Simulation summary

formula, symmetry, system, theory, remark, "resistivity times mean free path, ρλ (along c) [10⁻¹⁶ Ω m²]"
TiSnTe, P4/nmm, -, DFT-PBEsol, doubtful: two programs disagree under PBEsol, 185.6
PtPdTi, P63/mmc, -, DFT-r2SCAN, -, 7.671
LaPdZnGa2, I-4m2, -, DFT-PBEsol, -, 10.70
SnAg2Au3, R32, -, DFT-r2SCAN, -, 17.46
ZnAu2InBa, I-4m2, -, DFT-r2SCAN, -, 24.38
SnZnAg, P63mc, -, DFT-r2SCAN, -, 15.42
Cu2SrBaSi2, P-3m1, -, DFT-r2SCAN, -, 70.57
ordered Ti0.2Hf0.8, R-3m, constrained to the TiTa4 lattice, DFT-r2SCAN, -, 5.717
BaPtCuZn, R3m, -, DFT-r2SCAN, -, 39.79
CaZnN, P42/mmc, -, DFT-r2SCAN, doubtful: two programs disagree under PBEsol, 43.72
Ru2NbV3, P4/mmm, -, DFT-r2SCAN, -, 10.67
Zn2PdY3, P4/mmm, -, DFT-r2SCAN, -, 21.18
AgPtIn2, P4/mmm, -, DFT-r2SCAN, -, 11.46
ordered Ta0.5Nb0.5Ni, P4/mmm, -, DFT-PBEsol, -, 6.135
YZnCa2, P4mm, -, DFT-PBEsol, doubtful, 18.66
Pd2In2AuSb, R-3m, -, DFT-r2SCAN, -, 12.04
CoTa2, I4/mcm, -, DFT-r2SCAN, -, 12.62
BaPtGa, P4/nmm, -, DFT-PBEsol, -, 22.54
Zn3LaAl2, P6/mmm, -, DFT-r2SCAN, -, 12.72
NbTi2Si3, P-6m2, -, DFT-r2SCAN, -, 36.07
RuMo2, I4/mmm, constrained to the Ta2Ru lattice, DFT-r2SCAN, doubtful, 7.093
ZnNiIrTa, I-4m2, -, DFT-r2SCAN, doubtful: two programs disagree under PBEsol, 87.66
Lu2S, P63mc, -, DFT-r2SCAN, -, 27.61
PdAg, P4/mmm, superlattice with a 3 + 3 repeat, DFT-r2SCAN, -, 14.89
Sc2O, P63mc, -, DFT-PBEsol, -, 14.59
W4Nb, I4/mmm, -, DFT-r2SCAN, -, 14.44
Ti2Ag2InGa, P-6m2, -, DFT-r2SCAN, -, 5.324
AuNbBaAs2, I-4m2, constrained to the BaNbNiAs2 lattice, DFT-r2SCAN, -, 34.66
Ti2HfScP2, I4mm, -, DFT-r2SCAN, -, 31.11
ZnMoNb2, P4/mmm, -, DFT-r2SCAN, -, 18.93
VWTaC3, R3, -, DFT-r2SCAN, -, 10.91
Cu2CaBaSi2, P-3m1, -, DFT-r2SCAN, -, 30.89